Calculated properties

## AlRuAs (space group P4/nmm)
HSEsol results
minimum optical phonon frequency ω$_{min}$ at the Γ point (imaginary modes negative): 97.21 cm-1

## Cu-Rh-Al compound Cu$_{2}$RhAl$_{3}$ (space group Cmmm, no. 65)
DFT-r2SCAN results
minimum optical phonon frequency ω$_{min}$ at the Γ point (imaginary modes negative): 76.98 cm-1

## Ta4W2Ti3 (space group P-3m1)
PET-MAD-S 1.6 (machine-learned potential) results
minimum optical phonon frequency ω$_{min}$ at the Γ point (imaginary modes negative): 56.68 cm-1

## barium oxide (BaO$_{3}$) (space group Aea2, no. 41), external pressure of 7.5 GPa
r²SCAN+D3(BJ) results
minimum optical phonon frequency ω$_{min}$ at the Γ point (imaginary modes negative): -61.88 cm-1
⟨ε$_{∞}$⟩: 3.185
long-wavelength refractive index n$_{∞}$ averaged over polarisation directions: 1.785